Calculated properties

Crystal & Symmetry & Method & Result \\
\hline
PdAsSe & #198 & PBEsol & ξ$_{clean}$ 452 nm; λ$_{ep}$⟨(ħω)²⟩ 164 meV²; clean-limit London penetration depth 64 nm; ω$_{ln}$ 15.6 meV \\
PtTe & #166 & PBEsol & ξ$_{clean}$ 2086 nm; λ$_{ep}$⟨(ħω)²⟩ 69 meV²; clean-limit London penetration depth 38 nm; ω$_{ln}$ 9.2 meV \\
ordered CuSe$_{0.5}$S$_{0.5}$ & #115 & PBEsol & ξ$_{clean}$ 252 nm; λ$_{ep}$⟨(ħω)²⟩ 187 meV²; spread of SC gap Δ(k) over the FS 33 %; clean-limit London penetration depth 47 nm; ω$_{ln}$ 10.4 meV \\
AcC2 & I4/mmm & PBEsol & ξ$_{clean}$ 1224 nm; λ$_{ep}$⟨(ħω)²⟩ 791 meV²; clean-limit London penetration depth 41 nm; ω$_{ln}$ 19.7 meV \\